Simulation summary

ordered Ge₀.₅Si₄.₅C₂ (Cm), neutral missing Si atom (site 5 of 9), pure-element reservoirs, 42-atom supercell
functional: LDA
remark: doubtful: it includes the strain energy of another functional's geometry
ΔEf: 2.20 eV

ZnAlInSe₄ (I4̄), neutral Cu interstitial, pure-element reservoirs, 35-atom supercell
functional: r²SCAN
remark: doubtful
ΔEf: 1.27 eV

defect chalcopyrite CdGa₂Te₄ (I4̄), neutral missing Te atom, pure-element reservoirs, 35-atom supercell
functional: PBEsol
ΔEf: 2.06 eV

In2Ga2SSe3 (P3m1), neutral Ga-on-In antisite (next to 1 Ga and 3 S), 32-atom cell, from the pure elements
functional: PBE+D3(BJ)
ΔEf: -0.18 eV

ordered Ga₀.₇₅Al₀.₂₅P₀.₇₅As₀.₂₅ (R3m), neutral missing Al atom, pure-element reservoirs, 32-atom supercell
functional: PBE
ΔEf: 4.37 eV

Hf₅C₃N₂ (R3̄m), neutral missing Hf atom (next to 6 N), pure-element reservoirs, 30-atom supercell
functional: PBE
remark: doubtful: it relaxed to a cell whose proportions differ from the given one's by over 8%
ΔEf: 2.55 eV

Ti₂CuAl (P4/mmm), neutral B interstitial, pure-element reservoirs, 32-atom supercell
functional: r²SCAN
remark: doubtful: it includes the strain energy of another functional's geometry
ΔEf: 0.67 eV

ordered Sc₀.₇₅In₀.₂₅N (Pmmm), neutral missing Sc atom (site 2 of 2), pure-element reservoirs, 32-atom supercell
functional: r²SCAN
remark: doubtful: it includes the strain energy of another functional's geometry
ΔEf: 9.84 eV

InScO3 (R32), neutral In-on-Sc antisite, 40-atom cell, from the pure elements
functional: PET-OMat-S (machine-learned potential)
ΔEf: 4.86 eV

K₂GeF₆ (P3̄), neutral missing K atom, pure-element reservoirs, 27-atom supercell
functional: r²SCAN
ΔEf: 7.88 eV

ordered In₀.₄Al₀.₆As₀.₈Sb₀.₂ (R3m), neutral missing In atom (next to 3 As and 1 Sb), pure-element reservoirs, 30-atom supercell
functional: PBE
remark: doubtful: it includes the strain energy of another functional's geometry
ΔEf: 2.38 eV

ordered MoSSe₀.₅Te₀.₅ (P3m1), neutral missing Te atom, pure-element reservoirs, 24-atom supercell
functional: PBE+D3(BJ)
ΔEf: 1.91 eV

kochkarite (PbBi₄Te₇), neutral missing Bi atom (site 2 of 2), pure-element reservoirs, 36-atom supercell
functional: PBEsol+D3
remark: doubtful: it includes the strain energy of another functional's geometry
ΔEf: 2.98 eV

ordered Mg₀.₂₅Cd₀.₂₅Zn₀.₅O (Pm), neutral missing Cd atom, pure-element reservoirs, 32-atom supercell
functional: LDA
remark: doubtful: it includes the strain energy of another functional's geometry
ΔEf: 5.03 eV

Ni2B (I4/mcm), neutral B vacancy, 24-atom cell, Ni-rich
functional: PBE
ΔEf: 0.35 eV

hexagonal ReB₂, neutral missing Re atom, 24-atom supercell, Re-rich conditions
functional: MACE-MPA-0 (machine-learned potential)
ΔEf: 4.57 eV

Pb2TeS (R-3m), neutral O interstitial, 28-atom cell, from the pure elements
functional: r²SCAN
ΔEf: -0.43 eV

MgGeO₃ (C2/m), neutral Ge-on-Mg antisite defect, pure-element reservoirs, 30-atom supercell
functional: PBEsol
ΔEf: 4.37 eV

TaWMoN₃ (R3), neutral Mo-on-Ta antisite defect, pure-element reservoirs, 24-atom supercell
functional: MS2
remark: doubtful: it includes the strain energy of another functional's geometry
ΔEf: 1.77 eV

graphite (C) (P6₃/mmc), neutral monovacancy (site 2 of 2), pure-element reservoirs, 48-atom supercell
functional: r2SCAN+rVV10
remark: doubtful: it includes the strain energy of another functional's geometry
ΔEf: 8.31 eV

ordered Ta₀.₅Nb₀.₅SiC₂ (P3m1), neutral Nb-on-Si antisite defect (site 1 of 2), pure-element reservoirs, 32-atom supercell
functional: r²SCAN
ΔEf: 0.08 eV

In3GaSe3S (P3m1), neutral S-on-Se antisite (site 3 of 3), 32-atom cell, from the pure elements
functional: PBEsol+D3(BJ)
remark: doubtful: it includes the strain energy of another functional's geometry
ΔEf: -0.35 eV

Li₂AgAl (F4̄3m), neutral Al-on-Li antisite defect (next to 4 Al and 4 Li), pure-element reservoirs, 32-atom supercell
functional: LDA
remark: doubtful: it includes the strain energy of another functional's geometry
ΔEf: 0.07 eV

ordered Mg₀.₅Zn₀.₅Te (P3m1), neutral missing Mg atom, pure-element reservoirs, 36-atom supercell
functional: PW91
remark: doubtful: it includes the strain energy of another functional's geometry
ΔEf: 3.06 eV

Ir3Al (Pm-3m), neutral Al vacancy, 32-atom cell, Ir-rich
functional: LDA
remark: doubtful: it includes the strain energy of another functional's geometry
ΔEf: 2.75 eV

ordered GaP₀.₇₅As₀.₂₅ (Amm2), neutral missing Ga atom (next to 4 P), pure-element reservoirs, 32-atom supercell
functional: r2SCAN+D3(BJ)
remark: doubtful: it includes the strain energy of another functional's geometry
ΔEf: 4.83 eV

BaSrCa8 (P4/m), neutral Ca vacancy (next to 1 Ba, 9 Ca and 2 Sr), 30-atom cell, from the pure elements
functional: PBE+D3(BJ)
remark: doubtful: it includes the strain energy of another functional's geometry
ΔEf: 1.16 eV

phenacite-type Ge₃N₄, neutral N self-interstitial, 28-atom supercell, Ge-rich conditions
functional: PBE
remark: doubtful: it includes the strain energy of another functional's geometry
ΔEf: 4.52 eV

RuCu2Al6 (P-3m1), neutral Ru vacancy, 36-atom cell, from the pure elements
functional: WC
remark: doubtful: it includes the strain energy of another functional's geometry
ΔEf: 1.33 eV

MgI₂, neutral Mg-on-I antisite defect in a sheet, 36-atom supercell, I-rich conditions
functional: PBEsol
ΔEf: 8.17 eV

Ti2W2Cu (Cm), neutral Cu vacancy, 25-atom cell, from the pure elements
functional: SevenNet-0 (machine-learned potential)
remark: doubtful: it relaxed to a cell whose proportions differ from the given one's by over 8%
ΔEf: 1.61 eV

rutile MoO₂ (P4₂/mnm), neutral missing O atom, 24-atom supercell, O-rich conditions
functional: PBE
remark: doubtful
ΔEf: 4.10 eV